Computed values

When a 2D sheet of ordered Sn₀.₄Ge₀.₆S₁.₄Se₀.₆ is calculated with HSE03 (remark: doubtful: it includes the strain energy of another functional's geometry), the mixing enthalpy ΔH_mix with respect to Sn₅S₇Se₃ and Ge₅S₇Se₃ in the same 2D structure is 16.41 meV/atom.